With r2SCAN meta-GGA, we obtain for Ga4Ni7La3 (C2/m, monoclinic) an unscreened Drude plasma energy of 3.17 eV, an unscreened plasma energy (minimum over polarisation directions) of 2.30 eV, an energy of the lowest-lying plasmon of 13.65 eV, a plasmonic quality factor −ε1/ε2 at 633 nm of 0.17, a solar absorptance αs (opaque) of 40 % and a visible transmittance T_vis at a film thickness of 10 nm of 24 %.